Ac3BiSn4O14 (space group R-3m) / r²SCAN / nearest neighbours (Sn–O) 2.09 Å / nearest neighbours (Bi–O) 2.25 Å / nearest neighbours (Ac–O) 2.39 Å
HfRu$_3$B (hafnium ruthenium boride) (space group Pm-3m) / r²SCAN / nearest neighbours (Ru–B) 2.05 Å / nearest neighbours (Hf–Ru) 2.89 Å
NaCa$_2$ScCl$_8$ (sodium calcium scandium chloride) (space group P2/m) / r2SCAN+rVV10 / nearest neighbours (Sc–Cl) 2.48 Å / nearest neighbours (Ca–Cl) 2.66 Å / nearest neighbours (Na–Cl) 2.66 Å
ordered KCaAs$_{0.5}$P$_{0.5}$ (space group P4mm) / r2SCAN+rVV10 / nearest neighbours (Ca–P) 2.87 Å / nearest neighbours (Ca–As) 2.93 Å / nearest neighbours (K–As) 3.25 Å / nearest neighbours (K–P) 3.26 Å
Cs$_3$AlP$_2$ (cesium aluminum phosphide) (space group P2$_1$/c) / r2SCAN+rVV10 / nearest neighbours (Al–P) 2.24 Å / nearest neighbours (Cs–P) 3.51 Å / nearest neighbours (Cs–Al) 3.58 Å
ZnNiO(AsO$_4$) (space group Pnma) / r2SCAN+U / nearest neighbours (As–O) 1.67 Å / nearest neighbours (Zn–O) 1.86 Å / nearest neighbours (Ni–O) 1.87 Å
La$_2$AuScTe$_5$ (lanthanum gold scandium telluride) (space group Cmc2$_1$) / r2SCAN+rVV10 / nearest neighbours (Au–Te) 2.69 Å / nearest neighbours (Sc–Te) 2.85 Å / nearest neighbours (La–Te) 3.22 Å
Sr$_3$Ca$_5$Mn$_3$Fe$_5$O$_{24}$ (space group P1) / r2SCAN+U / nearest neighbours (Fe–O) 1.87 Å / nearest neighbours (Mn–O) 1.88 Å / nearest neighbours (Ca–O) 2.35 Å / nearest neighbours (Sr–O) 2.45 Å
Ba$_3$Mg$_7$Sn$_4$ intermetallic (space group C2/m) / r²SCAN / nearest neighbours (Mg–Sn) 2.94 Å / nearest neighbours (Ba–Sn) 3.56 Å
(NH4)3KCu2Cl8·4H2O (space group P-4) / r2SCAN+U+rVV10 / nearest neighbours (O–H) 0.98 Å / nearest neighbours (N–H) 1.03 Å / nearest neighbours (Cu–O) 1.95 Å / nearest neighbours (H–Cl) 2.11 Å / nearest neighbours (Cu–Cl) 2.27 Å / nearest neighbours (K–Cl) 3.26 Å
LaCo$_6$Ge$_6$ (lanthanum cobalt germanide) (space group P6/mmm) / r²SCAN / nearest neighbours (Ge–Ge) 2.37 Å / nearest neighbours (Co–Ge) 2.45 Å / nearest neighbours (La–Ge) 2.76 Å
Ni$_2$Pd intermetallic (space group Fd-3m) / r²SCAN / nearest neighbours (Ni–Ni) 2.34 Å / nearest neighbours (Ni–Pd) 2.75 Å
Fr$_2$Pb$_2$Ge$_2$O$_7$ (space group P-3m1) / r²SCAN / nearest neighbours (Ge–O) 1.75 Å / nearest neighbours (Pb–O) 2.21 Å / nearest neighbours (Fr–O) 3.23 Å
Cu$_2$Ti$_3$V(PO$_4$)$_6$ (space group P1) / r2SCAN+U / nearest neighbours (P–O) 1.51 Å / nearest neighbours (Ti–O) 1.87 Å / nearest neighbours (V–O) 1.92 Å / nearest neighbours (Cu–O) 1.94 Å
YAg5Al7 (space group Imm2) / r²SCAN / nearest neighbours (Ag–Al) 2.61 Å / nearest neighbours (Al–Al) 2.65 Å / nearest neighbours (Y–Al) 3.17 Å
Fe2Rh (space group P4/mmm) / r²SCAN / nearest neighbours (Fe–Fe) 2.50 Å / nearest neighbours (Fe–Rh) 2.57 Å
PrAlSi2 (space group P-3m1) / r²SCAN / nearest neighbours (Si–Si) 2.41 Å / nearest neighbours (Al–Si) 2.50 Å / nearest neighbours (Pr–Si) 3.11 Å
C$_{12}$H$_{20}$CoN$_{10}$O$_6$ (space group P-1) / r2SCAN+rVV10 / nearest neighbours (O–H) 0.98 Å / nearest neighbours (C–H) 1.08 Å / nearest neighbours (N–N) 1.31 Å / nearest neighbours (C–N) 1.34 Å / nearest neighbours (C–C) 1.38 Å / nearest neighbours (Co–O) 2.06 Å
Ba4Mn3PuO12 (space group C2/m) / r2SCAN+U / nearest neighbours (Mn–O) 1.86 Å / nearest neighbours (Pu–O) 2.17 Å / nearest neighbours (Ba–O) 2.78 Å
Ba2IrPdGe (space group P4/nmm) / r²SCAN / nearest neighbours (Ir–Ge) 2.50 Å / nearest neighbours (Ba–Pd) 3.08 Å
MgTiN$_2$ (magnesium titanium nitride) (space group I4$_1$/amd) / r²SCAN / nearest neighbours (Ti–N) 2.05 Å / nearest neighbours (Mg–N) 2.12 Å
BaInAs (barium indium arsenide) (space group Pnma) / r2SCAN+rVV10 / nearest neighbours (In–As) 2.69 Å / nearest neighbours (Ba–As) 3.24 Å
Mg$_2$FeWO$_6$ (magnesium iron tungsten oxide) (space group P1) / r2SCAN+U / nearest neighbours (W–O) 1.87 Å / nearest neighbours (Fe–O) 1.98 Å / nearest neighbours (Mg–O) 2.00 Å
Ta5Ni4As4 (space group I4/m) / r²SCAN / nearest neighbours (Ni–As) 2.28 Å / nearest neighbours (Ta–As) 2.63 Å